DFT results

## TiN(100) surface without adsorbates, reaction W(CO)6 → W(CO)5* + CO* (dissociative adsorption), A = 1.16 nm² per surface cell
r²SCAN+rVV10 results
remark: its electronic state is in doubt; the saddle covers only a later part of the step; the saddle may be that of another motion
transition-state interatomic distance of the W–C bond broken in the reaction: 5.83 Å
lower limit of the transition-state imaginary frequency: 92 1/cm